Relaxed structures from a DFT study of Hf(N(CH3)2)4(NH3) adsorbed on Hf/N-terminated HfN(100)

They can include metastable forms and reference structures, such as a clean host or a free molecule. Learned potentials proposed many of the starting structures, and made any amorphous part.

A slab (C8H27Hf61N65), relaxed in rev-vdW-DF2 with the first 60 atoms held:
161
Lattice="13.205 0 0 -6.2141 11.6514 0 0 0 27.5" pbc="T T F"
N 0.01 0 6
Hf 8.166 0.388 6
N 3.117 0.777 6
Hf 11.273 1.165 6
N 6.224 1.554 6
Hf 1.175 1.942 6
N 9.331 2.33 6
Hf 4.282 2.719 6
N -0.767 3.107 6
Hf 7.389 3.495 6
N 2.34 3.884 6
Hf 10.496 4.272 6
N 5.447 4.661 6
Hf 0.398 5.049 6
N 8.554 5.437 6
Hf 3.505 5.826 6
N -1.544 6.214 6
Hf 6.613 6.603 6
N 1.563 6.991 6
Hf -3.485 7.379 6
N 4.671 7.768 6
Hf -0.378 8.156 6
N 7.778 8.544 6
Hf 2.729 8.933 6
N -2.32 9.321 6
Hf 5.836 9.71 6
N 0.787 10.098 6
Hf -4.262 10.486 6
N 3.894 10.875 6
Hf -1.155 11.263 6
Hf 0.01 0 8.265
N 8.166 0.388 8.265
Hf 3.117 0.777 8.265
N 11.273 1.165 8.265
Hf 6.224 1.554 8.265
N 1.175 1.942 8.265
Hf 9.331 2.33 8.265
N 4.282 2.719 8.265
Hf -0.767 3.107 8.265
N 7.389 3.495 8.265
Hf 2.34 3.884 8.265
N 10.496 4.272 8.265
Hf 5.447 4.661 8.265
N 0.398 5.049 8.265
Hf 8.554 5.437 8.265
N 3.505 5.826 8.265
Hf -1.544 6.214 8.265
N 6.613 6.603 8.265
Hf 1.563 6.991 8.265
N -3.485 7.379 8.265
Hf 4.671 7.768 8.265
N -0.378 8.156 8.265
Hf 7.778 8.544 8.265
N 2.729 8.933 8.265
Hf -2.32 9.321 8.265
N 5.836 9.71 8.265
Hf 0.787 10.098 8.265
N -4.262 10.486 8.265
Hf 3.894 10.875 8.265
N -1.155 11.263 8.265
Hf 8.167 0.388 10.525
Hf 11.291 1.186 10.53
Hf 1.164 1.96 10.526
Hf 4.279 2.721 10.525
Hf 7.394 3.492 10.53
Hf 10.528 4.279 10.531
Hf 3.485 5.827 10.526
Hf 6.611 6.605 10.53
Hf -3.471 7.371 10.523
Hf -0.369 8.126 10.533
Hf 2.719 8.909 10.527
Hf 5.838 9.706 10.525
Hf -4.264 10.485 10.529
Hf -1.148 11.261 10.528
N 0.011 0.005 10.563
N 3.114 0.78 10.56
N 6.223 1.555 10.563
N 9.343 2.337 10.562
N -0.765 3.109 10.573
N 2.333 3.891 10.593
N 5.442 4.662 10.566
N 8.565 5.433 10.559
N -1.548 6.217 10.561
N 1.563 6.987 10.571
N 4.665 7.763 10.562
N 7.784 8.54 10.563
N -2.312 9.313 10.563
N 0.788 10.085 10.56
N 3.896 10.875 10.575
Hf 0.389 5.053 10.705
Hf 3.13 0.754 12.7
Hf 6.231 1.55 12.717
Hf 9.32 2.322 12.704
Hf 5.468 4.66 12.71
Hf 8.537 5.435 12.699
Hf 4.689 7.764 12.714
Hf 7.774 8.547 12.712
Hf -2.323 9.339 12.704
Hf 0.788 10.116 12.702
Hf 3.9 10.872 12.71
Hf -6.192 11.635 12.711
N 11.268 1.143 12.821
N 1.194 1.908 12.809
N 4.3 2.712 12.819
Hf 2.373 3.86 12.778
N 10.476 4.258 12.806
N 3.536 5.821 12.801
Hf -1.576 6.235 12.85
N -3.505 7.395 12.801
N -0.377 8.182 12.819
N 2.745 8.949 12.809
N 8.175 0.384 12.858
Hf -0.756 3.083 12.889
N 7.395 3.491 12.864
N 6.617 6.601 12.868
Hf 1.583 7.005 12.884
N 5.834 9.711 12.855
N -4.258 10.482 12.863
N -1.149 11.262 12.866
N 0.391 5.064 12.982
H 2.718 2.804 14.878
H 9.872 4.883 15.08
N -1.744 6.303 15.129
N -0.788 2.966 15.206
H 10.305 3.278 15.25
Hf 0.319 5.055 15.199
N 1.724 7.125 15.19
H 3.806 7.619 15.207
H 0.644 8.994 15.183
H 1.059 1.905 15.341
H 3.447 5.867 15.35
H 9.375 6.572 15.373
H -0.775 8.164 15.351
H -0.397 0.894 15.518
H -2.548 8.245 15.471
H 10.822 1.615 15.587
C -3.048 5.811 15.584
C 3.101 6.86 15.642
H 2.358 9.121 15.585
C 11.079 2.682 15.742
H 3.984 3.741 15.727
C -1.646 7.638 15.722
C 1.463 8.481 15.712
C 0.052 1.889 15.755
C 2.971 3.284 15.843
N 1.971 4.226 16.275
H 3.096 2.431 16.552
H 10.1 5.638 16.684
H 3.205 6.978 16.738
H 11.004 2.86 16.839
H -1.605 7.612 16.835
H 1.211 8.482 16.794
H 0.121 1.941 16.863
H -1.553 4.865 17.418
N -0.546 5.048 17.461
C 2.33 4.619 17.63
H 3.415 4.835 17.715
H -0.119 4.29 18
H 1.811 5.532 17.955
H -0.43 5.909 18.004
H 2.123 3.813 18.372

A slab (C8H27Hf61N65), relaxed in rev-vdW-DF2 with the first 60 atoms held:
161
Lattice="13.205 0 0 -6.2141 11.6514 0 0 0 27.5" pbc="T T F"
N 0.01 0 6
Hf 8.166 0.388 6
N 3.117 0.777 6
Hf 11.273 1.165 6
N 6.224 1.554 6
Hf 1.175 1.942 6
N 9.331 2.33 6
Hf 4.282 2.719 6
N -0.767 3.107 6
Hf 7.389 3.495 6
N 2.34 3.884 6
Hf 10.496 4.272 6
N 5.447 4.661 6
Hf 0.398 5.049 6
N 8.554 5.437 6
Hf 3.505 5.826 6
N -1.544 6.214 6
Hf 6.613 6.603 6
N 1.563 6.991 6
Hf -3.485 7.379 6
N 4.671 7.768 6
Hf -0.378 8.156 6
N 7.778 8.544 6
Hf 2.729 8.933 6
N -2.32 9.321 6
Hf 5.836 9.71 6
N 0.787 10.098 6
Hf -4.262 10.486 6
N 3.894 10.875 6
Hf -1.155 11.263 6
Hf 0.01 0 8.265
N 8.166 0.388 8.265
Hf 3.117 0.777 8.265
N 11.273 1.165 8.265
Hf 6.224 1.554 8.265
N 1.175 1.942 8.265
Hf 9.331 2.33 8.265
N 4.282 2.719 8.265
Hf -0.767 3.107 8.265
N 7.389 3.495 8.265
Hf 2.34 3.884 8.265
N 10.496 4.272 8.265
Hf 5.447 4.661 8.265
N 0.398 5.049 8.265
Hf 8.554 5.437 8.265
N 3.505 5.826 8.265
Hf -1.544 6.214 8.265
N 6.613 6.603 8.265
Hf 1.563 6.991 8.265
N -3.485 7.379 8.265
Hf 4.671 7.768 8.265
N -0.378 8.156 8.265
Hf 7.778 8.544 8.265
N 2.729 8.933 8.265
Hf -2.32 9.321 8.265
N 5.836 9.71 8.265
Hf 0.787 10.098 8.265
N -4.262 10.486 8.265
Hf 3.894 10.875 8.265
N -1.155 11.263 8.265
Hf 8.164 0.394 10.527
Hf 11.291 1.157 10.535
Hf 1.172 1.922 10.527
Hf 4.279 2.715 10.529
Hf 7.39 3.494 10.524
Hf 10.497 4.271 10.53
Hf 0.405 5.05 10.528
Hf 3.506 5.826 10.527
Hf 6.624 6.622 10.525
Hf -3.49 7.411 10.54
Hf -0.396 8.167 10.534
Hf 2.731 8.931 10.533
Hf 5.865 9.721 10.532
Hf -1.172 11.249 10.523
N 0.01 0.002 10.575
N 3.112 0.767 10.582
N 6.217 1.547 10.564
N 9.339 2.327 10.566
N -0.763 3.105 10.56
N 2.338 3.876 10.566
N 5.454 4.67 10.565
N 8.558 5.447 10.567
N -1.548 6.22 10.567
N 1.556 6.996 10.567
N 4.679 7.776 10.554
N 7.774 8.54 10.557
N -2.319 9.322 10.576
N 0.784 10.098 10.557
N 3.902 10.873 10.566
Hf -4.273 10.467 10.673
Hf 3.135 0.802 12.743
Hf 6.24 1.567 12.713
Hf 9.33 2.335 12.716
Hf -0.767 3.118 12.708
Hf 2.347 3.904 12.719
Hf 5.443 4.649 12.711
Hf 8.559 5.421 12.712
Hf -1.535 6.205 12.707
Hf 1.572 6.993 12.716
Hf 4.659 7.761 12.704
Hf 0.797 10.103 12.706
Hf 3.878 10.879 12.704
N 11.264 1.179 12.837
N 1.176 1.963 12.791
N 6.604 6.574 12.782
N -3.476 7.346 12.832
N -0.363 8.153 12.828
N 5.806 9.718 12.796
N -1.137 11.273 12.779
Hf 0.004 0.01 12.879
N 8.165 0.394 12.86
N 4.286 2.719 12.861
N 7.389 3.498 12.854
N 10.5 4.272 12.863
N 0.403 5.053 12.861
N 3.513 5.827 12.86
Hf 7.765 8.529 12.857
N 2.731 8.938 12.868
Hf -2.314 9.322 12.882
N -4.262 10.495 12.992
H 5.379 8.857 14.96
H 5.758 7.105 15.127
N 7.458 8.374 15.144
N 0.107 0.197 15.214
H 1.178 2.052 15.203
N -2.124 9.477 15.192
H -0.031 9.911 15.214
H -1.083 11.344 15.171
H -2.325 7.344 15.26
Hf -4.396 10.266 15.309
H -0.584 2.207 15.385
H 7.74 6.273 15.38
H 11.219 0.465 15.508
C 6.039 8.131 15.456
H 3.232 1.435 15.587
H 9.216 7.253 15.558
C -1.001 10.334 15.586
H 5.556 10.428 15.618
C 0.301 1.582 15.659
H -0.728 7.95 15.699
C 8.15 7.235 15.771
C -1.81 8.159 15.791
C 5.827 11.456 15.855
N 2.974 0.601 16.136
H 5.825 8.163 16.541
H 3.83 0.308 16.617
H -0.864 10.387 16.687
H 0.369 1.649 16.768
H 2.327 0.919 16.867
H 8.011 7.221 16.869
H -2.081 8.099 16.861
H 5.881 11.556 16.956
N -4.42 9.949 17.415
H 6.712 9.544 17.559
H -2.361 10.25 17.838
C 7.601 9.629 18.191
C -3.317 10.075 18.346
H 7.715 8.674 18.752
H -3.188 9.152 18.954
H 7.387 10.41 18.953
H -3.47 10.9 19.078

A slab (C8H27Hf61N65), relaxed in rev-vdW-DF2 with the first 60 atoms held:
161
Lattice="13.205 0 0 -6.2141 11.6514 0 0 0 27.5" pbc="T T F"
N 0.01 0 6
Hf 8.166 0.388 6
N 3.117 0.777 6
Hf 11.273 1.165 6
N 6.224 1.554 6
Hf 1.175 1.942 6
N 9.331 2.33 6
Hf 4.282 2.719 6
N -0.767 3.107 6
Hf 7.389 3.495 6
N 2.34 3.884 6
Hf 10.496 4.272 6
N 5.447 4.661 6
Hf 0.398 5.049 6
N 8.554 5.437 6
Hf 3.505 5.826 6
N -1.544 6.214 6
Hf 6.613 6.603 6
N 1.563 6.991 6
Hf -3.485 7.379 6
N 4.671 7.768 6
Hf -0.378 8.156 6
N 7.778 8.544 6
Hf 2.729 8.933 6
N -2.32 9.321 6
Hf 5.836 9.71 6
N 0.787 10.098 6
Hf -4.262 10.486 6
N 3.894 10.875 6
Hf -1.155 11.263 6
Hf 0.01 0 8.265
N 8.166 0.388 8.265
Hf 3.117 0.777 8.265
N 11.273 1.165 8.265
Hf 6.224 1.554 8.265
N 1.175 1.942 8.265
Hf 9.331 2.33 8.265
N 4.282 2.719 8.265
Hf -0.767 3.107 8.265
N 7.389 3.495 8.265
Hf 2.34 3.884 8.265
N 10.496 4.272 8.265
Hf 5.447 4.661 8.265
N 0.398 5.049 8.265
Hf 8.554 5.437 8.265
N 3.505 5.826 8.265
Hf -1.544 6.214 8.265
N 6.613 6.603 8.265
Hf 1.563 6.991 8.265
N -3.485 7.379 8.265
Hf 4.671 7.768 8.265
N -0.378 8.156 8.265
Hf 7.778 8.544 8.265
N 2.729 8.933 8.265
Hf -2.32 9.321 8.265
N 5.836 9.71 8.265
Hf 0.787 10.098 8.265
N -4.262 10.486 8.265
Hf 3.894 10.875 8.265
N -1.155 11.263 8.265
Hf 8.164 0.388 10.528
Hf 11.28 1.164 10.528
Hf 1.176 1.942 10.525
Hf 4.3 2.74 10.531
Hf 7.379 3.514 10.526
Hf 10.493 4.274 10.525
Hf 0.403 5.045 10.53
Hf 3.537 5.832 10.531
Hf -3.506 7.38 10.526
Hf -0.38 8.158 10.53
Hf 2.743 8.925 10.523
Hf 5.845 9.679 10.533
Hf -4.271 10.463 10.527
Hf -1.153 11.26 10.525
N 3.119 0.777 10.575
N 6.225 1.558 10.563
N 9.328 2.334 10.561
N -0.768 3.108 10.563
N 2.352 3.89 10.562
N 5.449 4.663 10.573
N 8.547 5.445 10.593
N -1.549 6.216 10.566
N 1.574 6.987 10.558
N 4.666 7.771 10.561
N 7.777 8.541 10.571
N -2.326 9.317 10.561
N 0.794 10.094 10.563
N 3.902 10.867 10.563
N -6.203 11.639 10.56
Hf 6.603 6.607 10.705
Hf 0.011 0.018 12.702
Hf 3.123 0.774 12.71
Hf 6.236 1.537 12.711
Hf 9.344 2.308 12.7
Hf -0.76 3.103 12.717
Hf 2.329 3.876 12.704
Hf -1.522 6.213 12.71
Hf 1.546 6.989 12.699
Hf -2.301 9.318 12.714
Hf 0.783 10.101 12.712
Hf 3.891 10.893 12.705
N 4.277 2.697 12.821
N 7.408 3.462 12.809
N 10.513 4.266 12.819
Hf 8.587 5.413 12.779
N 3.485 5.812 12.805
N -3.455 7.375 12.801
Hf 4.638 7.789 12.849
N 2.709 8.949 12.801
N 5.837 9.736 12.82
N -4.245 10.502 12.809
N 8.17 0.384 12.863
N 11.279 1.164 12.866
N 1.185 1.937 12.858
Hf 5.458 4.637 12.889
N 0.404 5.045 12.864
N -0.374 8.154 12.868
Hf 7.797 8.559 12.884
N -1.157 11.264 12.855
N 6.605 6.618 12.982
H 8.927 4.353 14.879
H 2.861 6.458 15.066
N 4.469 7.857 15.128
N 5.424 4.523 15.206
Hf 6.532 6.608 15.199
N 7.944 8.682 15.189
H -3.176 9.166 15.204
H 6.87 10.555 15.183
H 7.265 3.453 15.341
H 3.316 4.857 15.258
H -3.544 7.416 15.35
H 2.387 8.15 15.379
H 5.465 9.7 15.372
H 5.804 2.45 15.519
H 3.693 9.811 15.467
H 3.816 3.185 15.577
C 3.159 7.377 15.58
C -3.886 8.411 15.64
H -4.619 10.676 15.576
C 4.084 4.248 15.742
H 10.195 5.29 15.726
C 4.58 9.187 15.728
C 7.69 10.04 15.709
C 6.258 3.442 15.755
C 9.182 4.835 15.844
N 8.184 5.779 16.275
H 9.306 3.983 16.555
H 3.102 7.19 16.678
H -3.78 8.53 16.736
H 4.015 4.415 16.841
H 4.604 9.156 16.842
H 7.443 10.043 16.792
H 6.329 3.495 16.864
H 4.658 6.425 17.417
N 5.666 6.604 17.46
C 8.542 6.175 17.628
H 9.627 6.389 17.713
H 6.089 5.842 17.998
H 8.025 7.09 17.95
H 5.786 7.462 18.006
H 8.334 5.37 18.372
